Simulation summary

Calculations on a neutral O interstitial (O_{i}) in Pt2Ge (I4/mmm, tetragonal) (24-atom cell) with HSE06 yield a DOS near E_F (about ±0.4 eV) of 0.217 states/eV per atom.
With WC, we obtain for a substitutional Mg impurity at the Nb site (MgNb) in L21 NbRu2Al (1 in 8) a DOS near E_F (about ±0.4 eV) of 0.440 states/eV per atom.
With rev-vdW-DF2, we obtain for a neutral Sr self-interstitial (Sr_{i}) in Sr2PtNi3Ge4 (P-4m2, tetragonal) (30-atom cell) a DOS near E_F (about ±0.4 eV) of 0.475 states/eV per atom.
Calculations on a substitutional N impurity at the C site (NC) (site 2 of 2) in Ti4C3S (P63/mmc, hexagonal) (5.56% N) with LDA yield a DOS near E_F (about ±0.4 eV) of 0.306 states/eV per atom.
With PBEsol, we obtain for a neutral Zn vacancy (site 1 of 2) in Zr5TiZn4 (P4/mmm) (40-atom cell) a DOS near E_F (about ±0.4 eV) of 0.907 states/eV per atom.
With HSE06, we obtain for Sc substituting for Zr in ZrSi2 (Cmcm) (10% Sc) a DOS near E_F (about ±0.4 eV) of 0.178 states/eV per atom.
Calculations on Sn3Ge7Si2 (C2, monoclinic) with r²SCAN+SOC yield a DOS near E_F (about ±0.4 eV) of 0.047 states/eV per atom.
Calculations on a neutral B interstitial (B_{i}) in SrAu4Sb (F-43m, cubic) (24-atom cell) with LDA yield a DOS near E_F (about ±0.4 eV) of 0.294 states/eV per atom.
With HSE06, we obtain for a substitutional Br impurity at the S site (BrS) in CsYbS2 (P63/mmc, hexagonal) (1 in 16) a DOS near E_F (about ±0.4 eV) of 0.579 states/eV per atom.
Calculations on a neutral Co-on-Hf antisite (20-fold site) in Hf3Co7Ni2 (C2/m) (36-atom cell) with r2SCAN yield a DOS near E_F (about ±0.4 eV) of 0.882 states/eV per atom, a degree of spin polarisation around E_F of -46.41 %, a net spin magnetic moment per cell of 29.02 μ_B and a max. atomic spin moment m_s of 1.998 μ_B.
With PBEsol, we obtain for hexagonal Laves phase TaV2 a DOS near E_F (about ±0.4 eV) of 0.971 states/eV per atom.
With PBEsol, we obtain for a substitutional Au impurity at the Ag site (AuAg) (site 2 of 3) in Ag5Cu3 (P4/mmm, tetragonal) (1 in 20) a DOS near E_F (about ±0.4 eV) of 0.288 states/eV per atom.
Calculations on a neutral Sc-on-Ca antisite in CaScAu4Al2 (R-3m) (32-atom cell) with MN15-L yield a DOS near E_F (about ±0.4 eV) of 0.391 states/eV per atom.
With r2SCAN, we obtain for a substitutional Re impurity at the Mn site (ReMn) in Mn3Pt (Pm-3m, cubic) (1 in 24) (remark: doubtful) a DOS near E_F (about ±0.4 eV) of 0.892 states/eV per atom, a degree of spin polarisation around E_F of 7.45 % and a max. atomic spin moment m_s of 3.534 μ_B.
With r²SCAN+rVV10, we obtain for a substitutional Al impurity at the Ga site (AlGa) in Ag2GaGeTe4 (I-4, tetragonal) (1 in 4) a DOS near E_F (about ±0.4 eV) of 0.312 states/eV per atom.
With HSE06, we obtain for AgAu3In (C2/c, monoclinic) a DOS near E_F (about ±0.4 eV) of 0.249 states/eV per atom.
Calculations on a neutral Ta-on-vanadium antisite (Ta_{V}) in ZrTaV2Ge2 (P4mm, tetragonal) (24-atom cell) with r²SCAN+SOC yield a DOS near E_F (about ±0.4 eV) of 0.427 states/eV per atom.
With AM05, we obtain for ZrNb5Ir2 (P-4m2) a DOS near E_F (about ±0.4 eV) of 0.721 states/eV per atom.
Calculations on Sc2IrAg (Fm-3m, cubic) with r2SCAN yield a DOS near E_F (about ±0.4 eV) of 0.573 states/eV per atom.
With HSE12s, we obtain for Sr2AuAl7 (P4mm, tetragonal) a DOS near E_F (about ±0.4 eV) of 0.263 states/eV per atom.
Calculations on Ti5V3Al2N6 (P3m1, trigonal) with r2SCAN (remark: doubtful: the cells may be in different spin or electronic states, so their differences needn't come from the stated change) yield a DOS near E_F (about ±0.4 eV) of 0.519 states/eV per atom.
Calculations on BaLaTe2 (P4/mmm, tetragonal) with HSE06 yield a DOS near E_F (about ±0.4 eV) of 0.379 states/eV per atom.
With optPBE-vdW, we obtain for a substitutional Au impurity at the Zn site (AuZn) in Zr4ZnInC2 (P-6m2, hexagonal) (1 in 4) a DOS near E_F (about ±0.4 eV) of 0.575 states/eV per atom.
Calculations on Pt substituting for Ta (site 3 of 3) in TaSe2 (P-6m2) (25% Pt) with rVV10 yield a DOS near E_F (about ±0.4 eV) of 0.687 states/eV per atom.